{"formula": "the aqueous oxidation of the Ge-H bond of GeH3-H by H2O2 with NH3", "case": "3 further explicit waters, etchant at 1 mol/L, its parts already together, one-step oxidation", "xc": "ωB97M-V/SMD//B3LYP-D4", "remark": "this method missed its lab check; probably too high, as this functional overestimates saddles with a long O-O bond", "electronic energy of the transition state relative to the separated reactants (Ge-O forms, H-O forms, Ge-H breaks, O-O breaks and H transfer) [kJ/mol]": 122.6}
{"formula": "Si-Si bond cleavage in SiH2F-SiH3 (a cluster model of silicon) by OH⁻ in aqueous solution", "case": "microsolvated by 3 extra waters, 1 mol/L etchant, associative route", "xc": "LC-ωPBE-D3(BJ)/SMD//B3LYP-D4", "remark": "this method missed its lab check; the change with temperature is unreliable; rough, as its top isn't a saddle", "log10 k (Eyring, per bond, k in s⁻¹, 80 °C, 1 M etchant)": 6.7}
{"formula": "clean Ti(0001) surface", "case": "surface Ti atom (bonded to H and 9 Ti, and to O of the adsorbate; 0.1 Å above the adsorbate-free surface's top heavy atom) beside the adsorbed product of the step H2O → OH* + H* (H2O dissociates at a bond to H), 0.84 nm⁻² coverage", "xc": "RPBE ΔSCF on r2SCAN+rVV10 geometries", "remark": "its lab check passed, but had no case like this; the product may have lower forms", "BE(Ti 2p3/2) relative to the Fermi edge with single-line experimental calibration [eV]": 453.90, "E_B(Ti 2p3/2) − E_B(substrate Ti 2p3/2) [eV]": 0.16}
{"formula": "monoclinic hafnium dioxide", "sg": "P2_1/c", "case": "N–Nb defect pair (N_O–Nb_Hf), defect charge +1, S = 1/2, O position (3 × Hf, d_avg = 2.08 Å), ~C1 point symmetry", "xc": "PBEsol on HSE06 geometries", "remark": "this charge is never the stable one", "total hafnium spin population [electrons]": 0.00, "total nitrogen spin population [electrons]": 0.72, "total niobium spin population [electrons]": -0.02, "total oxygen spin population [electrons]": 0.29}
{"formula": "surface-hydroxylated α-Al2O3(0001) with bridge-bonded OH at an areal density of 15.3 nm⁻²", "case": "band of the O-H stretch of hydrogen-bonded OH bonded to two Al and Hf (the higher in wavenumber of 2 such; one mode per cell) at the reacting site after the step O-H* + Hf(OMe)4 → O-Hf(OMe)3* + MeOH, A_cell = 1.4 nm²", "xc": "r2SCAN+rVV10", "remark": "not checked against measurements; the product may have lower forms", "infrared band strength per cell for out-of-plane polarisation [km/mol]": 3.5}
{"formula": "cubic Au (gold)", "sg": "Fm-3m", "case": "vacancy-assisted Si migration, on the Au sublattice, in a pair with one Au vacancy", "xc": "r²SCAN", "Bader charge of Si in the lowest-energy configuration [e]": 1.02, "magnetic moment of Si in the lowest-energy state [μB]": 0, "defect-induced volume change upon relaxation, lowest-energy state [Å³]": -4.4, "shortest Si–Au interatomic distance in the most stable configuration [Å]": 2.48}
{"formula": "cubic AlGa3P4", "sg": "P-43m", "case": "C-for-Ga substitution (C_Ga), ordered alloy", "xc": "G0W0 from r2SCAN + r2SCAN relaxation energies", "remark": "a charge may not be stable; not converged with the cell's size; not checked against measurements", "ε(+1/0) − E_v [eV]": 1.60, "ε(0/−1) − E_v [eV]": 1.62}
{"formula": "clean (110) surface of AlSb", "case": "neutral Si atom on Al's site, lateral cell area of 1.61 nm²", "xc": "RPBE//r2SCAN+rVV10", "remark": "r2SCAN+rVV10 missed its lab check", "segregation energy from the sixth atomic layer to the top atomic layer, negative if favourable [eV]": -0.57, "energy change on moving the atom from the sixth layer to the third layer [eV]": -0.33, "energy of the atom in the fourth layer relative to the sixth layer [eV]": -0.18}
{"formula": "reaction Si3H8* → SiH3SiH2* + SiH3* on Ni/Si-terminated NiSi(111) precovered with 0.6 iPr-dad per nm²", "case": "1.54 nm² cell, iPr-dad: 1,4-diisopropyl-1,4-diazabutadiene", "xc": "rev-vdW-DF2", "remark": "not checked against measurements; an adsorbed state may be short-lived", "energy of reaction with all species adsorbed separately [eV]": -1.47}
{"formula": "Ru", "sg": "Fm-3m", "case": "in uniaxial strain normal to (111), lateral lattice held", "xc": "r²SCAN", "remark": "run without spin, though a magnetic state lies lower at the highest stress; past the first instability in r2SCAN", "Cauchy stress at 6% tensile strain [GPa]": 31.7, "Cauchy stress at 9% tensile strain [GPa]": 41.8, "Cauchy stress at 12% tensile strain [GPa]": 48.6, "Cauchy stress at 15% tensile strain [GPa]": 52.6, "Cauchy stress at 18% tensile strain [GPa]": 54.3, "Cauchy stress at 21% tensile strain [GPa]": 54.3}
{"formula": "the reactant complex of the gas-phase insertion Nb(CH3)3Cl2 + SiF2 → Nb(SiF2CH3)(CH3)2Cl2", "case": "singlet", "xc": "ωB97X-D3(BJ)", "Nb–C distance (bond broken in the reaction) [Å]": 2.13, "MBO(Nb–C) for the bond broken during the reaction": 1.15, "r(Nb–Si) for the bond made in the reaction [Å]": 3.87, "Mayer bond order of the new Nb–Si bond made by the reaction": 0.05, "r(Si–C) for the bond made in the reaction [Å]": 3.80, "Mayer bond order of the new Si–C bond made by the reaction": 0.00}
{"formula": "an antiparallel bilayer of Bi2Se3 sliding from AbCaB CbAcB to AbCaB AcBaC stacking", "case": "sites lettered from the bottom, anions in capitals", "xc": "DFT-LDA", "remark": "not checked against measurements", "E_DW (shear wall, FK model) [eV/nm]": 0.982, "tensile-type domain boundary energy (Frenkel-Kontorova) [eV/nm]": 1.634, "tensile domain wall width (Frenkel-Kontorova model) [nm]": 5.00}
{"formula": "transfer of an acetylacetonate ligand from Rh(acac)(CO)2* to the Rh(100) surface, leaving Rh(CO)2*", "case": "acac: acetylacetonate", "xc": "rev-vdW-DF2", "remark": "this method puts whole depositions too far uphill", "energy of reaction with all species adsorbed separately [eV]": 0.15}
{"formula": "cubic Mo3Si (trimolybdenum silicide)", "sg": "Pm-3n", "case": "Ge-for-Si substitution (Ge_Si)", "xc": "RPBE on r2SCAN geometries", "remark": "not checked against measurements", "solution energy of Ge relative to bulk Ge and bulk Si [eV]": 0.70}
{"formula": "the reaction Ta(NH2)Cp2* → Ta(NH2)(Cp)* + (Cp)* on N-terminated ε-TaN(10-11)", "xc": "rev-vdW-DF2", "Ta-C separation at the saddle point for the dissociating bond [Å]": 2.66, "abs(ν_imag) at the TS, rigid slab [cm-1]": 88, "Bader charge on the adsorbate in the transition state (net) [e]": -0.65, "ZPE correction to E_a,fwd [eV]": -0.04}
{"formula": "m-zirconium oxide", "case": "Si–O defect pair (Si_Zr–O_i), charge -1, spin 1/2, about C1 symmetry, nucleus: O with 3 Zr at 2.09 to 2.15 Å, 2.66 Å from the atom with the most spin", "xc": "DD-PBE0 on HSE06 geometries", "remark": "this charge is never the stable one", "¹⁷O A_iso [MHz]": -6.40, "¹⁷O dipolar hyperfine coupling T (A∥ = a_iso + 2T) [MHz]": -2.41, "C_Q(¹⁷O) [MHz]": 1.00, "integrated spin magnetization in the atom's Voronoi volume [electrons]": 0.013}
{"formula": "Fe_5 on low-temperature (α) cristobalite SiO2(101), 4.9 F·nm⁻²", "xc": "r2SCAN+rVV10", "remark": "this method missed its lab check; reactions weren't searched for, so a lower one may exist", "energy difference E(surface bonds broken) − E(lowest intact form) [eV]": -0.50}
{"formula": "zero-bias junction of w-AlN(0001) with Ti-terminated TiN(111) on both sides", "case": "8 cation planes thick, rock-salt TiN strained to fit the film, abrupt single-domain model, with 1 N added for each outermost cation at its top interface, polarized toward the top interface, planes counted from the interface that the polarization points away from", "xc": "r2SCAN+rVV10", "remark": "not checked against measurements", "mean Bader charge per cation in cation plane 1 [e]": 2.39, "mean Bader charge per cation in cation plane 2 [e]": 2.40, "mean Bader charge per cation in cation plane 3 [e]": 2.40, "mean Bader charge per cation in cation plane 4 [e]": 2.40, "mean Bader charge per cation in cation plane 5 [e]": 2.40, "mean Bader charge per cation in cation plane 6 [e]": 2.40}
{"formula": "CH3NC(CH3)O(a) → CH3C(O)NCH2(a) + H(a) on the Co(0001) facet", "xc": "harmonic transition-state theory on RPBE//rev-vdW-DF2", "log10 of the forward rate constant in s⁻¹ at 200 °C": 5.2, "log10 of the forward rate constant in s⁻¹ at 300 °C": 6.6, "log10 of the forward rate constant in s⁻¹ at 400 °C": 7.5, "300 °C reverse rate constant per site at unit coverages, log10(k/s⁻¹)": 7.6}
{"formula": "β-phase Si3N4 (0001) surface functionalized with NH2 at 6.0 groups/nm² and NH at 6.0 groups/nm²", "case": "etch step (*N)2(*NH)Si(OH) + HCl(g) → (*N)2(*NH)SiCl + H2O(g) (HCl replacing OH), 1.50 nm² slab model", "xc": "r2SCAN+rVV10", "remark": "this method missed its lab check on barriers; a higher saddle may lie on the way; a proton is already shared or passed in the adsorbed state", "E(TS) − E(adsorbed reactants) [eV]": 2.44}
{"formula": "4H-SiC(0001), with one OH on each top Si atom", "case": "gain peak (mostly the O-H stretch of hydrogen-bonded OH bonded to Si; the lower in wavenumber of 2 such) in the infrared difference spectrum (after less before, reacting groups only, field normal to the surface, 20 cm-1 line width) of the step O-H* + Hf(NMe2)4 → O-Hf(NMe2)3* + HNMe2, 1.0 nm² cell", "xc": "r2SCAN+rVV10", "remark": "an idealized termination; the product may have lower forms", "harmonic frequency ω [cm-1]": 2372}
{"formula": "gaseous AsO2(OH)", "case": "name: hydroxodioxoarsenic", "xc": "G0W0@ωB97X-D3(BJ)//ωB97X-D3(BJ)", "BE of occupied level 1 (levels counted from the highest, degeneracies grouped) [eV]": 12.3, "BE of occupied level 2 (levels counted from the highest, degeneracies grouped) [eV]": 12.8, "BE of occupied level 3 (levels counted from the highest, degeneracies grouped) [eV]": 13.4, "BE of occupied level 4 (levels counted from the highest, degeneracies grouped) [eV]": 14.5, "BE of occupied level 5 (levels counted from the highest, degeneracies grouped) [eV]": 15.4, "BE of occupied level 6 (levels counted from the highest, degeneracies grouped) [eV]": 15.8}
{"formula": "substitutional Si–V_Ni pair diffusion along the Σ3 (111)[1-10] symmetric tilt grain boundary in CsCl-type NiAl", "xc": "RPBE", "remark": "not checked against measurements; a path might leave an antisite behind; the defect's lowest form includes an antisite, and might come apart; a lower path may exist", "excess migration barrier over bulk for the easiest direction [eV]": -0.17, "migration barrier in the easiest direction minus the bulk's, plus the segregation energy [eV]": -1.41}
{"formula": "an O vacancy with added NH near the interface of HfO2 on Si(001)", "case": "0.3 Å into the amorphous HfO2 from interface 1, the upper (001) face of Si against HfO2", "xc": "HISS", "remark": "one site in one model; the defect moves or rebonds away from this site; a nearby site is lower; not checked against measurements", "free-radical NH binding energy (positive for binding), total charge 0 unchanged [eV]": 5.85, "binding energy of NH relative to the free radical (positive = bound), Fermi energy at the Si conduction band edge [eV]": 5.85}